Calculated properties

In-doped polar orthorhombic HfO2 (Pca2₁) with In on 6.25% of cation sites and charge-compensating vacancies on 1.56% of O sites, (111) thin film, in-plane biaxial strain +2%, one Hf30In2O63 quasirandom supercell, homogeneous ferroelectric switching with the path passing through the tetragonal polymorph; DFT (PBEsol) (remark: the same calculation in r2SCAN+rVV10 missed its lab check; the tetragonal structure is distorted; real films switch at far lower fields); intrinsic coercive field from max. dE/dP along the path, forward switching 13.0 MV/cm; intrinsic Ec from the steepest slope of the path (backward) 14.1 MV/cm
Sc-doped polar orthorhombic HfO2 (Pca2₁) with Sc on 12.5% of cation sites and charge-compensating vacancies on 3.12% of O sites, (001) thin film, in-plane biaxial strain +2%, one Hf28Sc4O62 quasirandom supercell, homogeneous ferroelectric switching with the path passing through the tetragonal polymorph; DFT (LDA) (remark: the same calculation in r2SCAN+rVV10 missed its lab check; the tetragonal structure is distorted; real films switch at far lower fields); intrinsic coercive field from max. dE/dP along the path, forward switching 27.5 MV/cm; intrinsic Ec from the steepest slope of the path (backward) 11.4 MV/cm
wurtzite GaN alloyed with In at 16.7% of the cation sites, biaxially strained (+2%) (0001) film, single Ga40In8N48 SQS, coherent polarization reversal through the layered hexagonal phase; DFT (r2SCAN) (remark: the same calculation in r2SCAN+rVV10 missed its lab check; real films switch at far lower fields); intrinsic coercive field from max. dE/dP along the path, forward switching 36.9 MV/cm; intrinsic Ec from the steepest slope of the path (backward) 36.9 MV/cm
Mg-doped polar orthorhombic HfO2 (Pca2₁) with Mg on 6.25% of cation sites and charge-compensating vacancies on 3.12% of O sites, uniform cation-plane-crossing switching path through Pbcm (oxygen crosses), (111) film, ε_biax = -2%, one quasirandom Hf30Mg2O62 cell; DFT (r2SCAN) (remark: the same calculation in r2SCAN+rVV10 missed its lab check; real films switch at far lower fields); intrinsic coercive field from max. dE/dP along the path, forward switching 24.7 MV/cm; intrinsic Ec from the steepest slope of the path (backward) 17.6 MV/cm